EuB6 in Pm-3m was studied in PBE+D3(BJ)+U (remark: doubtful), where its density of electronic states g(E) within roughly 0.2 eV on either side of the Fermi level equals 0.069 states/eV per atom and its spin polarization near EF equals 56.60 %.
Within r2SCAN, the (111) surface plane of TiGa3 in Pm-3m, #221 (9.1 Å thick film) is found to have an average distance from each atom to its closest neighbor of 2.704 angstrom, a film thickness (nucleus to nucleus) of 7.304 angstrom and a shortest nearest-neighbor distance of 2.648 angstrom.
The (100) surface of TaMoN in P4/nmm (6.2 Å film) was studied in LDA (remark: doubtful: it includes the strain energy of another functional's geometry), where its E_surf equals 3.73 J/m2.
Within PBEsol, Mg3Si2GeP6 in P31m, #157 is found to have a theoretical energy gap of 0.00 eV.
Within LDA, the (001) surface plane of Ir2SbAsS2 in P2_1, #4 (17.7 Å thick film) is found to have a conduction band minimum below the vacuum level of 4.81 eV.
Within PET-OMat-S (machine-learned potential), Ta2GeTe in Imm2, #44 (remark: without LO-TO splitting) is found to have a highest optical phonon frequency at Γ of 242 cm⁻¹.
Within LDA, neutral v_Te in Ti5Te4 in I4/m, #87 (supercell size: 27 atoms, chemical potential limit: Te-rich) (remark: doubtful: it includes the strain energy of another functional's geometry) is found to have an E_f of 4.20 eV.
AlInGaPSb2 in C222_1, #20 was studied in r2SCAN, where its average distance from Al to its 4 nearest neighbors equals 2.535 angstrom.
TaNb5N6 in Pmm2, #25 was studied in optB88-vdW, where its theoretical E_gap (HOMO-LUMO) equals 0.000 eV.
BIn3Sb2As2 in Amm2, #38 was studied in PBEsol, where its theoretical energy gap equals 0.00 eV.
Mg substituting for Ti in Ti3Al in P63/mmc (under -2.25% of biaxial strain in the (0001) plane, 1 in 18) was studied in PBEsol, where its a-axis length equals 5.555 angstrom, its cell length c equals 4.684 angstrom, its average distance from the impurity site to the 12 nearest atoms equals 2.839 angstrom and its ΔV/V (per-atom volumes) equals 0.503 %.
A neutral Si-on-Ti antisite in TiPtSi in Pnma (24-atom cell) was studied in PBE, where its theoretical E_gap (HOMO-LUMO) equals 0.000 eV.
The (001) surface of NiWO4 in P2/c (9.8 Å film) was studied in PET-OMat-S (machine-learned potential), where its E_surf equals 1.33 J/m2.
inverse perovskite Sc3AlC was studied in PBEsol, where its density of electronic states g(E) within roughly 0.4 eV on either side of the Fermi level equals 0.449 states/eV per atom.
Ba2FeNiF8 in Cm was studied in PBE, where its theoretical energy gap equals 0.00 eV.
Cd_Al (site 4 of 4) in ordered AlSe0.75S0.25 in P3m1, #156 (1 of 16 replaced) was studied in HSEsol, where its theoretical largest energy gap near the Fermi level equals 1.097 eV, its theoretical E_gap (HOMO-LUMO) equals 0.085 eV, its total spin magnetic moment of the cell equals 0.999 Bohr magnetons and its max. atomic spin moment ms equals 0.094 Bohr magnetons.